First-principles data

| formula | symmetry | case | functional | remark | result | experiment |
|---|---|---|---|---|---|---|
| trigonal Cd₂STe | P3m1, No. 156 | +1% (0001) biaxial strain | DFT-LDA | - | volume 29.1 Å³/atom | - |
| tetragonal LiPd₂Sn₂ | P4/nmm, No. 129 | - | r2SCAN meta-GGA | doubtful | density of states within about 0.2 eV of the Fermi energy 0.368 states/eV per atom | - |
| hexagonal-diamond germanium | - | lonsdaleite-type starting structure | DFT (PBE) | - | incompressibility 60 GPa | Ge (diamond, Fd-3m): bulk modulus = 75 GPa (single crystal, adiabatic) |
| vanadium ditelluride (VTe₂) | - | freestanding sheet | WC | - | spin polarization near EF -22.77 % | - |